First-principles data

substrate-free film of 4 cation planes cleaved parallel to (111) from a rhombohedral HfO2 crystal (R3), indexed on a 5.1 × 5.1 × 5.1 Å cell, bare, faces named by its polarization as cut / r2SCAN+rVV10 (remark: not checked against measurements; the film left that phase as it relaxed, and what it became depends on the search) / avg. bond length (cation layer no. 1 from the +P surface): 2.107 angstrom / avg. bond length (cation layer no. 2 from the +P surface): 2.115 angstrom / avg. bond length (cation layer no. 3 from the +P surface): 2.117 angstrom / avg. bond length (cation layer no. 4 from the +P surface): 2.101 angstrom
free-standing (111) slab of monoclinic (P21/c) Hf0.5Zr0.5O2 with 5 cation layers, Hf and Zr in alternate planes, with 2 × (O replaced by 2 F) on each face per 49 Å² cell / r2SCAN+rVV10 (remark: not checked against measurements) / average bond length d_avg in cation layer 1 counted from the side where the vacuum level is higher: 2.098 angstrom / average bond length d_avg in cation layer 2 counted from the side where the vacuum level is higher: 2.132 angstrom / average bond length d_avg in cation layer 3 counted from the side where the vacuum level is higher: 2.135 angstrom / average bond length d_avg in cation layer 4 counted from the side where the vacuum level is higher: 2.132 angstrom / average bond length d_avg in cation layer 5 counted from the side where the vacuum level is higher: 2.097 angstrom
unsupported 8-cation-layer (011) slab cleaved from ferroelectric o-ZrO2 (Pca21), polar axis c, with 1 × (O replaced by 2 F) on each face per 38 Å² cell, faces named by its polarization as cut / r2SCAN+rVV10 (remark: not checked against measurements; the film left that phase as it relaxed, and what it became depends on the search) / avg. bond length (cation layer no. 1 from the +P surface): 2.082 angstrom / avg. bond length (cation layer no. 2 from the +P surface): 2.149 angstrom / avg. bond length (cation layer no. 3 from the +P surface): 2.124 angstrom / avg. bond length (cation layer no. 4 from the +P surface): 2.128 angstrom / avg. bond length (cation layer no. 5 from the +P surface): 2.127 angstrom / avg. bond length (cation layer no. 6 from the +P surface): 2.123 angstrom